Calculated properties

Formula; Symmetry; System; Theory; Remark; ΔE_sub [eV]
CaV2O5; P2_1/m; cadmium substitutional on vanadium (Cd_V), on 1 of 8 sublattice sites; r2SCAN; -; 4.84
Tl3BS3; P2_1/m; cobalt substitutional on boron (Co_B), on 1 of 4 sublattice sites; rVV10; -; 1.57
Y6AsN2S2; C2/m; Ti substituting for Y (site 1 of 2), 1 in 24; HSE06; doubtful: it includes the strain energy of another functional's geometry; 1.73
BaTiO3; P21/m; Cs substituting for Ba, 1 in 6; BEEF-vdW; doubtful: it includes the strain energy of another functional's geometry; 4.67
Pd8In2Bi; Cmmm; cadmium substitutional on indium (Cd_In), on 1 of 6 sublattice sites; r²SCAN+SOC; doubtful: it includes the strain energy of another functional's geometry; 0.81
Th3P4-type La3Se4; -; zirconium substitutional on lanthanum (Zr_La), on 1 of 12 sublattice sites; PBEsol; -; 2.23
ScHfZr2N; P2/m; tungsten substitutional on scandium (W_Sc), on 1 of 6 sublattice sites; r2SCAN; -; 0.50
Zr2MoSi2; P4/mbm; gallium substitutional on silicon (Ga_Si), on 1 of 12 sublattice sites; r2SCAN; -; 0.70
ZrNi2Si2; I4/mmm; Pb substituting for Ni, 1 in 10; PBEsol; -; 4.64
Y2Cu4GaAl3; C222; germanium substitutional on aluminum (Ge_Al) (4-fold site), on 1 of 9 sublattice sites; LDA; doubtful: it includes the strain energy of another functional's geometry; 0.02
Cu2ZnSnS4; I-4; Fe substituting for Zn, 1 in 4; MACE-MPA-0 (machine-learned potential); -; 1.00
Mg2CdZn2O5; I-4m2; Y substituting for Mg, 1 in 10; BEEF-vdW; doubtful: it includes the strain energy of another functional's geometry; -1.34
PbSnS2; R-3m; Ga substituting for Sn, 1 in 8; PBEsol; -; 0.54
gamma′-TaCo3; -; aluminum substitutional on tantalum (Al_Ta), on 1 of 8 sublattice sites; PBEsol; -; 0.49
CaScBi2; R-3m; Sb substituting for Bi, 1 in 14; SevenNet-0 (machine-learned potential); -; -0.43
Ti5Se4; I4/m; yttrium substitutional on titanium (Y_Ti) (12-fold site), on 1 of 15 sublattice sites; SOGGA11; doubtful: it includes the strain energy of another functional's geometry; 1.29